## CCCC* → CCC* + C* on Si-terminated NiSi₂(111)
harmonic transition-state theory on RPBE//rev-vdW-DF2 results
remark: a much lower path may exist
log10(k_rev/s⁻¹) at 300 °C, per site at unit coverages: 3.0

## N-doped amorphous In-Zn-O (one N_O, In:Zn = 1:5), at an O site originally bonded to Zn at 1.94 Å, Zn at 1.94 Å, Zn at 2.03 Å, Zn at 2.14 Å
DD-PBE0 results
remark: a learned potential made the glass; not checked against measurements, and a related check on crystals missed; one site in one model
reaction energy Er for occupying the vacant O site from ½N₂ (charge state going from 0 to -1, electron chemical potential at the CBM, negative if downhill): 0.95 eV
reaction energy Er for occupying the vacant O site from ½N₂ (charge state going from +2 to -1, electron chemical potential at the CBM, negative if downhill): 1.09 eV

## HCl adsorbed on Si(111), with one Cl on each top Si atom, coverage 0.87 per nm², intact
RPA+rSE@PBEsol//r2SCAN+rVV10 results
remark: not checked against measurements
adsorption energy E_ads (negative = exothermic): -0.15 eV

## vacuum-separated HfO₂ (011) slab containing 4 cation layers and constructed from the monoclinic structure (space group P21/c), bare
HSE06 on r2SCAN+rVV10 geometries results
remark: not checked against measurements
surface energy (mean of both faces): 1.54 J m-2
ΔE vs. bulk monoclinic (P21/c): 893.4 meV per cation
absolute electrostatic potential energy difference between the vacuum regions on either side of the slab: 0.00 eV

## gas-phase reaction Si(CH3)2(N(CH3)2)2 + HOSiH2OSiH2OH → Si(CH3)2(N(CH3)2)(OSiH2OSiH2OH) + HN(CH3)2, second reactant: a molecular model of a pair of neighbouring silanols; surface modeled: silica
PW6B95-D3(BJ)//ωB97X-D3(BJ) results
remark: not checked against measurements
ΔH_rxn at 298 K: -93.5 kJ mol⁻¹

## gas-phase dissociative electron attachment e⁻ + TiF4(NCMe) → TiF3(NCMe) + F⁻, NCMe: acetonitrile
r2SCAN-D4//ωB97X-D3(BJ) results
remark: not checked against measurements
thermochemical threshold Eth(0 K): 2.42 eV

## the reaction Al(C2H5)2* + TiCpCl3* → Al(C2H5)2Cl* + TiCpCl2* on Al-terminated Al3Ti(110)
rev-vdW-DF2 results
Ti-Cl bond length in the transition state (breaking bond): 3.11 Å
forming Al-Cl bond distance at the TS: 2.96 Å
magnitude of the TS imaginary frequency with the slab atoms held fixed: 72 1/cm
net charge on the adsorbate at the saddle point (Bader partitioning): -1.37 e
ΔZPE‡ (forward): 0.01 eV

## neutral complex [ZnCl(OH)(H₂O)₂] in water, distorted tetrahedral, singlet
ωB97M-V/SMD//B3LYP-D4 with no outer waters results
Zn-Cl bond order (Wiberg): 0.29
bond order between zinc and coordinated OH⁻ from Wiberg analysis: 0.25
Zn–OH2 Wiberg bond index: 0.10